Formula & System & Method & Shortest nonbonded distance from H of the adsorbed species to Co of the substrate surface [Å] & Largest-magnitude change in Ru-C bond length on adsorption (signed) [Å] \\
\hline
(2,4-dimethylpentadienyl)(ethylcyclopentadienyl)ruthenium adsorbed on Co(0001), with a full layer of H in fcc hollows & coverage 1.19 per nm², intact & r2SCAN+rVV10 & 2.90 & 0.022 \\